Calculated properties

r²SCAN+U gives Li2Co(CO3)2 [Fdd2] a modulus of rigidity (G) of 23 GPa and a modulus of elasticity of 60 GPa.
r²SCAN+rVV10 predicts that MgBeSi2P4 [I-4] has a modulus of rigidity (G) of 51 GPa and a modulus of elasticity of 129 GPa.
r2SCAN predicts that Y5Si3H [P63/mcm] has a modulus of rigidity (G) of 61 GPa and a modulus of elasticity of 146 GPa.
r²SCAN+rVV10 predicts that In5Sn2Bi5 [C2/m] has a modulus of rigidity (G) of 6 GPa and a modulus of elasticity of 18 GPa.
r2SCAN predicts that TiTa3 [Fm-3m] has a modulus of rigidity (G) of 44 GPa and a modulus of elasticity of 122 GPa.
r2SCAN gives Sc2BiP [R-3m] a modulus of rigidity (G) of 43 GPa and a modulus of elasticity of 110 GPa.
r2SCAN gives LiTi2S4 [C2/m] a modulus of rigidity (G) of 35 GPa and a modulus of elasticity of 86 GPa.
r2SCAN gives Mg2Sn2As3P [C2] a modulus of rigidity (G) of 26 GPa and a modulus of elasticity of 68 GPa.
r²SCAN+rVV10 gives CsYZnTe3 [Cmcm] a modulus of rigidity (G) of 15 GPa and a modulus of elasticity of 36 GPa.
r2SCAN gives IrSbTe [P213] a modulus of rigidity (G) of 89 GPa and a modulus of elasticity of 218 GPa.
r2SCAN gives Mg3Ta2O8 [I41/a] a modulus of rigidity (G) of 51 GPa and a modulus of elasticity of 135 GPa.
r²SCAN+rVV10 predicts that Al2AsP [P-4m2] has a modulus of rigidity (G) of 48 GPa and a modulus of elasticity of 121 GPa.
r²SCAN+rVV10 gives RbSc5Te8 [C2/m] a modulus of rigidity (G) of 20 GPa and a modulus of elasticity of 51 GPa.
r2SCAN gives CsGdZnO3 [Cmcm] a modulus of rigidity (G) of 26 GPa and a modulus of elasticity of 66 GPa.
r2SCAN gives Na5Ag2Tl5 [R-3m] a modulus of rigidity (G) of 9 GPa and a modulus of elasticity of 24 GPa.
r²SCAN+rVV10 predicts that TiTa2Mo [Immm] has a modulus of rigidity (G) of 75 GPa and a modulus of elasticity of 199 GPa.
r²SCAN+rVV10 predicts that YAlSe3 [R3m] has a modulus of rigidity (G) of 22 GPa and a modulus of elasticity of 56 GPa.
r²SCAN+rVV10 gives ThP2S6 [P42/m] a modulus of rigidity (G) of 12 GPa and a modulus of elasticity of 30 GPa.
r²SCAN+rVV10 gives Ag2HgGeTe3Se [Cm] a modulus of rigidity (G) of 12 GPa and a modulus of elasticity of 32 GPa.
r2SCAN predicts that RaMnPF [P4/nmm] has a modulus of rigidity (G) of 33 GPa and a modulus of elasticity of 82 GPa.
r2SCAN gives HfTiB4 [P6/mmm] a modulus of rigidity (G) of 259 GPa and a modulus of elasticity of 582 GPa.
r²SCAN+U predicts that Na2FeAlSi4O12 [C2] has a modulus of rigidity (G) of 78 GPa and a modulus of elasticity of 195 GPa.
r2SCAN predicts that Hf4CoN2 [Cmcm] has a modulus of rigidity (G) of 128 GPa and a modulus of elasticity of 318 GPa.
r²SCAN+rVV10 predicts that Ac3InS6 [Cmc21] has a modulus of rigidity (G) of 21 GPa and a modulus of elasticity of 57 GPa.